Calculated properties

According to r2SCAN meta-GGA, elpasolite Cs2NaLaCl6 (Fm-3m) has an incompressibility of 20 GPa.
At the r²SCAN+rVV10 level, MgRb2Br4 (I4/mmm) shows an incompressibility of 21 GPa.
At the DFT (PBE) level, MgCu2O3 (Pmmn) shows an incompressibility of 96 GPa.
At the r2SCAN meta-GGA level, KC2N3 (R3) shows an incompressibility of 60 GPa.
At the r2SCAN meta-GGA level, AgK2As (Cmcm) shows an incompressibility of 23 GPa.
According to r2SCAN meta-GGA, Ga2HgZrLu (Pmc2_1) has an incompressibility of 96 GPa.
According to r2SCAN meta-GGA, ordered BaGa0.5Al1.5Si2 (P-4m2) has an incompressibility of 47 GPa.
At the r2SCAN meta-GGA level, TlCd2PtPd6 (Cmmm) (without spin polarization) shows an incompressibility of 149 GPa.
At the r2SCAN meta-GGA level, OsTc2C (P3m1) shows an incompressibility of 382 GPa.
According to r²SCAN+rVV10, V2CdO5Cl2 (C2/m) has an incompressibility of 60 GPa.
According to r²SCAN+rVV10, TlLiAs2O6 (P-3) has an incompressibility of 55 GPa.
At the r²SCAN+rVV10 level, MgRb2Sb4O12 (P-31m) shows an incompressibility of 43 GPa.
According to r2SCAN meta-GGA, Be4FeSi (F-43m) has an incompressibility of 186 GPa.
According to r2SCAN meta-GGA, PtSr (Pm-3m) has an incompressibility of 63 GPa.
At the r2SCAN meta-GGA level, B2 TcTi shows an incompressibility of 217 GPa.
At the r²SCAN+rVV10 level, AgBiSe2 (P21/m) shows an incompressibility of 25 GPa.
At the DFT (PBE) level, Ga4Hf (P4/mmm) shows an incompressibility of 84 GPa.
According to r2SCAN meta-GGA, CrVO4-type TiSiO4 has an incompressibility of 126 GPa.
According to r²SCAN+rVV10, HfCu2Tl2Te4 (C222) has an incompressibility of 33 GPa.
According to r2SCAN meta-GGA, Os2LaSi2B (P4/mmm) has an incompressibility of 188 GPa.
According to r2SCAN meta-GGA, Co2PtO5 (C2/c) has an incompressibility of 227 GPa.
According to r2SCAN meta-GGA, AlMnSi (Fdd2) has an incompressibility of 119 GPa.
According to r2SCAN meta-GGA, TaNaO2 (P6_3/mmc) has an incompressibility of 172 GPa.
According to DFT (PBE), Mg7Dy (Pmmn) has an incompressibility of 38 GPa.